Simulation summary

- tetragonal Ag2MnInS4 [I-4, tetragonal]: r²SCAN rms vibrational amplitude of silver along a single axis at T = 0 K 0.054 angstrom, rms vibrational amplitude of manganese along a single axis at T = 0 K 0.051 angstrom, rms vibrational amplitude of indium along a single axis at T = 0 K 0.045 angstrom, rms vibrational amplitude of sulfur along a single axis at T = 0 K 0.056 angstrom
- monoclinic CuAsO4 [C2/m, monoclinic], W_As defect: r2SCAN+rVV10 with HSE06 band edges ε(+1/0) − E_v 1.37 eV, donor ionization energy (+1/0) 0.77 eV
- β-Ga2O3(100) with a niobium nitride overlayer: r²SCAN areal energy density of the interface 0.02 J/m²
- triclinic ordered Hf0.875Zr0.125O2 [P-1, triclinic], Nb_Zr defect, growth conditions giving the lowest defect formation energy: r2SCAN with HSE06 band edges defect formation energy with E_F halfway between the VBM and CBM -0.59 eV
- monoclinic Sr5Ge2N6 [C2/c, monoclinic]: r2SCAN with spin–orbit coupling electrical conductivity per relaxation time σ/τ of the undoped material at 900 K 7.9e-05 ×10¹⁸ per Ω m s
- tetragonal Hf2IrAu [P4/mmm, tetragonal]: r²SCAN Ir quadrupolar coupling constant C_Q (absolute value) 157 MHz, highest ν_NQR(Ir) 78.5 MHz, V_zz(Au) 3.60 ×10²¹ V/m², gold electric field gradient (EFG) asymmetry parameter 0.00, Au quadrupolar coupling constant C_Q (absolute value) 47.6 MHz, highest ν_NQR(Au) 23.8 MHz
- orthorhombic SrAl2Se2S2 [Cccm, orthorhombic]: r2SCAN+rVV10 and r2SCAN polaronic electron mass 1.0 m_e
- La5Al2Sn [I4/mcm]: r²SCAN V_zz(Al) -0.68 ×10²¹ V/m², aluminum electric field gradient (EFG) asymmetry parameter 0.92, Al quadrupolar coupling constant C_Q (absolute value) 2.40 MHz, highest ν_NQR(Al) 0.643 MHz